formula & case & theory & remark & result \\
\hline
•N≡Ga3 dangling bond with an added F, near the interface of Si$_3$N$_4$ on polar-face Al$_{0.25}$Ga$_{0.75}$N & Si$_3$N$_4$/Al$_{0.25}$Ga$_{0.75}$N interface 2, nitrogen-polar (000-1) orientation of the Al$_{0.25}$Ga$_{0.75}$N, 1.0 Å into the Al$_{0.25}$Ga$_{0.75}$N & HISS & one site in one model; the site was built around H, so may be tight; a lower structure may be missing; the passivant doesn't stay bonded at the defect; the defect moves or rebonds away from this site; its depth differs with its charge; not checked against measurements & ΔE$_{rxn}$ for passivation at E$_F$ = (E$_C$ + E$_V$)/2 of Al$_{0.25}$Ga$_{0.75}$N (molecular F$_2$ reservoir, negative = exothermic) -1.78 eV; defect passivation reaction energy from HF evolving 1/2 H$_2$, exothermic negative, E$_F$ at midgap of Al$_{0.25}$Ga$_{0.75}$N 1.26 eV \\
nitrogen vacancy with an added fluorine atom near the interface of Si$_3$N$_4$ deposited on the polar faces of GaN & 5.1 Å into amorphous Si$_3$N$_4$ from interface 1 (Ga face, (0001), of GaN) & HISS & one site in one model; includes a wider rearrangement of the stack; not checked against measurements & ΔE$_{rxn}$ for passivation at E$_F$ = (E$_C$ + E$_V$)/2 of GaN (molecular F$_2$ reservoir, negative = exothermic) -3.26 eV; defect passivation reaction energy from HF evolving 1/2 H$_2$, exothermic negative, E$_F$ at midgap of GaN -0.22 eV \\
an N vacancy with added 2 F near the interface of Al2O3 on GaN(0001) & 0.9 Å into the GaN from interface 2, the N face, (000-1), of GaN against Al2O3 & hybrid DFT (HSE06) & one site in one model; includes a wider rearrangement of the stack; its depth differs with its charge; not checked against measurements & ΔE$_{rxn}$ for passivation at E$_F$ = (E$_C$ + E$_V$)/2 of GaN (molecular F$_2$ reservoir, negative = exothermic) -7.21 eV; passivation reaction energy (negative if exothermic) from 2 HF, releasing H2 (Fermi level at mid-gap of GaN) -1.40 eV \\
regular Si-Si bond + F, near the SiO$_2$/Si$_{0.5}$Ge$_{0.5}$(001) interface (Si$_{0.5}$Ge$_{0.5}$ relaxed) & Si$_{0.5}$Ge$_{0.5}$ side of interface 2, d = 0.7 Å & hybrid DFT (HSE06) & one site in one model; the passivant doesn't stay bonded at the defect; not checked against measurements & ΔE$_{rxn}$ for passivation at E$_F$ = (E$_C$ + E$_V$)/2 of Si$_{0.5}$Ge$_{0.5}$ (molecular F$_2$ reservoir, negative = exothermic) -2.86 eV; defect passivation reaction energy from HF evolving 1/2 H$_2$, exothermic negative, E$_F$ at midgap of Si$_{0.5}$Ge$_{0.5}$ 0.04 eV \\